First-principles data

r2SCAN with spin–orbit coupling gives mobile electrons in Ba₃SeS₂ in Immm a thermopower S with 1e+18 carriers/cm³ at 300 K of -502 μV/K, a thermopower S with 1e+19 carriers/cm³ at 300 K of -306 μV/K, a thermopower S with 1e+20 carriers/cm³ at 300 K of -129 μV/K and a thermopower S with 1e+21 carriers/cm³ at 300 K of -33 μV/K.